Calculated properties

| Formula | Space group | Theory | Result | experiment |
|---|---|---|---|---|
| ikunolite (Bi4S3) | - | r²SCAN+D4 | density 7.66 g cm⁻³; energy above the lowest-energy combination of other phases 41 meV/atom; D(EF) 0.12 per eV per atom | density = 7.97 g/cm³ (ikunolite) |
| Ir2Bi5O12 | C2/m, no. 12 | r²SCAN | density 9.79 g cm⁻³; energy above the lowest-energy combination of other phases 47 meV/atom; cohesive energy Ec 4.27 eV atom⁻¹; D(EF) 0.24 per eV per atom | - |
| Co5LaSi3 | Cmcm, no. 63 | r²SCAN | density 6.80 g cm⁻³; energy above the lowest-energy combination of other phases 20 meV/atom; cohesive energy Ec 5.08 eV atom⁻¹; D(EF) 0.40 per eV per atom | - |
| ordered Ba0.5Sr0.25Ca0.25UPt2 | Cmm2, no. 35 | r²SCAN | density 11.97 g cm⁻³; energy above the lowest-energy combination of other phases 26 meV/atom; cohesive energy Ec 5.56 eV atom⁻¹; D(EF) 0.88 per eV per atom | - |
| HfCaN2 | P6_3mc, no. 186 | r²SCAN | density 7.75 g cm⁻³; cohesive energy Ec 6.19 eV atom⁻¹ | - |
| Ga15RuN16 | Cm | r²SCAN | density 6.20 g cm⁻³; energy above the lowest-energy combination of other phases 107 meV/atom; cohesive energy Ec 4.43 eV atom⁻¹ | - |
| AlYLiPN4 | I-4, no. 82 | r²SCAN | density 4.06 g cm⁻³; energy above the lowest-energy combination of other phases 35 meV/atom; cohesive energy Ec 5.32 eV atom⁻¹ | - |
| V3GaFe2O12 | P-1, no. 2 | r²SCAN+U | density 3.78 g cm⁻³; energy above the lowest-energy combination of other phases 3 meV/atom | - |
| VSiAs | Pnma, no. 62 | GGA-PBEsol | density 6.10 g cm⁻³; energy above the lowest-energy combination of other phases 43 meV/atom; D(EF) 0.18 per eV per atom | - |
| RuSc6LiI12 | R-3, no. 148 | r²SCAN+rVV10 | density 4.88 g cm⁻³; energy above the lowest-energy combination of other phases 5 meV/atom; cohesive energy Ec 3.84 eV atom⁻¹ | - |
| CdSc4HfAs6O24 | Cm, no. 8 | r²SCAN | density 5.12 g cm⁻³; energy above the lowest-energy combination of other phases 8 meV/atom | - |
| Zn3Ti2O7 | Cmc21 | r²SCAN | density 5.49 g cm⁻³; energy above the lowest-energy combination of other phases 68 meV/atom; cohesive energy Ec 5.21 eV atom⁻¹ | - |
| CoMn | P4/mmm, no. 123 | r²SCAN | density 7.73 g cm⁻³; energy above the lowest-energy combination of other phases 56 meV/atom; cohesive energy Ec 4.11 eV atom⁻¹; D(EF) 0.51 per eV per atom | - |
| V3Sr3Ba2O13 | P6_3/m, no. 176 | r²SCAN+U | density 4.32 g cm⁻³; energy above the lowest-energy combination of other phases 34 meV/atom | - |
| W31N48 | P-31m, no. 162 | BEEF-vdW | density 11.99 g cm⁻³; energy above the lowest-energy combination of other phases 78 meV/atom; D(EF) 0.26 per eV per atom | - |
| BeNiP | Pnma, no. 62 | r²SCAN | density 4.70 g cm⁻³; energy above the lowest-energy combination of other phases 287 meV/atom; cohesive energy Ec 4.10 eV atom⁻¹; D(EF) 0.60 per eV per atom | - |
| Hf2CsTe3Se | R-3m, no. 166 | r²SCAN+rVV10 | density 6.16 g cm⁻³; energy above the lowest-energy combination of other phases 29 meV/atom; cohesive energy Ec 4.67 eV atom⁻¹; D(EF) 0.32 per eV per atom | - |
| ordered Ga0.5Al1.5O3 | P2_1, no. 4 | r²SCAN | density 4.78 g cm⁻³; energy above the lowest-energy combination of other phases 100 meV/atom; cohesive energy Ec 5.97 eV atom⁻¹ | - |
| La7BaSb6 | P2_1, no. 4 | r²SCAN+rVV10 | density 6.55 g cm⁻³; energy above the lowest-energy combination of other phases 28 meV/atom; cohesive energy Ec 4.79 eV atom⁻¹; D(EF) 0.97 per eV per atom | - |
| Al2La9BaN8 | P4mm, no. 99 | r²SCAN | density 6.23 g cm⁻³; energy above the lowest-energy combination of other phases 42 meV/atom; cohesive energy Ec 5.41 eV atom⁻¹; D(EF) 0.35 per eV per atom | - |
| Sn3AuAg3PtLi4 | P3m1, no. 156 | r²SCAN | density 8.84 g cm⁻³; cohesive energy Ec 3.20 eV atom⁻¹; D(EF) 0.259 per eV per atom | - |
| HgPd8K3 | Cm, no. 8 | r²SCAN | density 8.12 g cm⁻³; cohesive energy Ec 3.05 eV atom⁻¹; D(EF) 0.72 per eV per atom | - |
| AgTmSe2 | P2_12_12_1, no. 19 | r²SCAN | density 7.48 g cm⁻³; energy above the lowest-energy combination of other phases 5 meV/atom | density = 7.35 g/cm³ (orthorhombic, AgErSe2 type, X-ray density) |
| ReIr | P-6m2 | r²SCAN | density 21.92 g cm⁻³; energy above the lowest-energy combination of other phases 107 meV/atom; cohesive energy Ec 7.54 eV atom⁻¹; D(EF) 0.64 per eV per atom | - |
| AlRuFeV | F-43m, no. 216 | r²SCAN | density 7.89 g cm⁻³; energy above the lowest-energy combination of other phases 30 meV/atom; cohesive energy Ec 5.28 eV atom⁻¹ | - |
| V2CuK2O8 | P4bm, no. 100 | r²SCAN+U | density 2.98 g cm⁻³; energy above the lowest-energy combination of other phases 128 meV/atom | - |
| Bi4Pb3Pt3 | P4/m, no. 83 | r²SCAN | density 12.88 g cm⁻³; energy above the lowest-energy combination of other phases 76 meV/atom; cohesive energy Ec 3.63 eV atom⁻¹; D(EF) 0.45 per eV per atom | - |
| Re4WC3 | P-6m2, no. 187 | r²SCAN | density 17.81 g cm⁻³; energy above the lowest-energy combination of other phases 14 meV/atom; cohesive energy Ec 7.72 eV atom⁻¹; D(EF) 0.21 per eV per atom | - |
| HgAu | R-3m, no. 166 | r²SCAN | density 16.71 g cm⁻³; cohesive energy Ec 1.84 eV atom⁻¹; D(EF) 0.321 per eV per atom | - |
| TiSn2O6 | Pbcn | r²SCAN | density 6.23 g cm⁻³; energy above the lowest-energy combination of other phases 20 meV/atom; cohesive energy Ec 5.47 eV atom⁻¹ | - |
| ordered LiSr1.5Ca0.5YMg5N6 | C2/m, no. 12 | r²SCAN | density 3.75 g cm⁻³; energy above the lowest-energy combination of other phases 32 meV/atom; cohesive energy Ec 4.10 eV atom⁻¹ | - |
| WTaN | P4/nmm, no. 129 | r²SCAN+rVV10 | density 16.99 g cm⁻³; energy above the lowest-energy combination of other phases 70 meV/atom; cohesive energy Ec 8.06 eV atom⁻¹; D(EF) 0.22 per eV per atom | - |